Calculated properties

[r2SCAN] X2-Sc2SiO5 in #15: magnetic moment = 0.00 μB/atom
[r2SCAN+rVV10] CaAs3(1 -1 0) slab in #2: specific surface energy = 0.70 J/m²
[r2SCAN+U+rVV10] Fe9O10 in #2: mean atomic volume = 10.3 Å3/atom
[r2SCAN] Ba3(PSe4)(PO4) in #2, (0 0 1) slab: IP = 5.20 eV
[r2SCAN] Nb4V2Si5 in Ibam, (121) surface: WF = 4.16 eV
[PBEsol+DMFT at 600 K with a fixed double counting, paramagnetic] La12Co6Tl in Im-3: energy gap from paramagnetic DMFT = 0.0 eV, DMFT mass enhancement = 1.20, DMFT Sommerfeld coefficient Cel/T per formula unit = 46.0 mJ/(mol K²), largest unscreened (instantaneous) local moment along one axis within DMFT = 1.45 Bohr magnetons, DMFT long-time local moment along one axis in the paramagnetic state, maximum over sites = 0.18 Bohr magnetons
[r2SCAN] PbAl2O4 in Ama2: incompressibility = 74 GPa
[r2SCAN+rVV10] ZrS2Br2 in #12: calculated density = 3.97 g/cm3, decomposition energy (negative if stable) = -8 meV atom⁻¹, cohesive energy of the solid = 4.39 eV/atom
[r2SCAN+rVV10] NaGaTe2(1 0 0) slab in #140: specific surface energy = 0.29 J/m²
[r2SCAN] CaAuP in P63/mmc, (10-12) surface: WF = 3.35 eV
[r2SCAN] CrB-type VB(1 3 1) slab: specific surface energy = 3.92 J/m²
[an optimally tuned hybrid with spin-orbit coupling] AgZn2AlTe4 in #121: calculated band-gap energy = 2.17 eV
[r2SCAN] Ni4Au2Si7 in P-4m2: magnetic moment = 0.00 μB/atom
[r2SCAN] Y3GaO in #63: mean atomic volume = 21.1 Å3/atom
[HSE06] LaAsTe in #62: calculated band-gap energy = 0.43 eV
[r2SCAN] GdAs in Fm-3m (remark: the magnetic order is undecided): maximum on-site magnetic moment = 7.03 Bohr magnetons, volume magnetization μ0M = 0.00 T, spin polarization ratio at the Fermi energy (absolute value) = 0.00 %, energetic preference for ferromagnetism over the lowest-lying alternative ordering = -4.3 meV per magnetic atom
[HSE06] La3SnO6 in #148: calculated band-gap energy = 3.34 eV
[r2SCAN] KLiBeO2 in #15: mean atomic volume = 10.1 Å3/atom
[r2SCAN+rVV10] Hg2ZnS3 in #36: mass of sulfur liberated in step 1 relative to initial sample mass = 11.4 %
[r2SCAN+U] high-temperature clinopyroxene LiCrSi2O6: calculated density = 3.43 g/cm3, decomposition energy (negative if stable) = -8 meV atom⁻¹
[r2SCAN] Mn4Fe2Ga3 in P-3m1: formation energy per atom = -0.13 eV/atom
[r2SCAN] Li2Cd2O3 in #166: incompressibility = 122 GPa
[r2SCAN] Ti2AlSi3 in Amm2: calculated band-gap energy = 0.00 eV
[AFQMC on cohesion (against r2SCAN)] Ca3AsN in #221: cohesive energy correction ΔE_coh from AFQMC = -0.25 eV/atom